First-principles data

We ran PW91 on ScYP2 [P4/mmm, No. 123] and found that its density of states within about 0.2 eV of the Fermi level is 0.107 states/eV per atom.

When C40 tantalum digermanide is calculated with DFT (PBEsol), the density of states within about 0.2 eV of the Fermi level is 0.384 states/eV per atom.

We ran DFT (PBE) on Ge2Sb2S5 [P-3m1, No. 164] (keeping the Ge2Ga2S5 lattice) (remark: doubtful) and found that its density of states within about 0.2 eV of the Fermi level is 0.048 states/eV per atom.

We ran DFT (r2SCAN) on a sheet of HfTiSe2Te2 (-2% biaxial strain in its plane) and found that its density of states within about 0.2 eV of the Fermi level is 0.281 states/eV per atom.